MnAl4 (I4/m) by r2SCAN -> compression modulus 90 GPa
Co4Al5Si (C2/m) by r2SCAN -> compression modulus 162 GPa
ErPt3Ga2 (P63/mmc) by r2SCAN -> compression modulus 160 GPa
RhSbS (P213) by r2SCAN+rVV10 -> compression modulus 137 GPa
Lu2Co3Al (R-3m) by r2SCAN -> compression modulus 109 GPa
NiCrTiS4 (Cm) by r2SCAN -> compression modulus 80 GPa
Mg2Ni2H5 (P4/mmm) by PBEsol -> compression modulus 100 GPa
CoV2Se4 (C2/m) by r2SCAN -> compression modulus 71 GPa
Al2CS (R-3m) by r2SCAN -> compression modulus 43 GPa
AlB2-type YB2 (P6/mmm) by PBEsol -> compression modulus 173 GPa
silicon monoselenide (Cmc21) by r2SCAN+rVV10 -> compression modulus 30 GPa
BaCu2S2 (I4/mmm) by r2SCAN -> compression modulus 73 GPa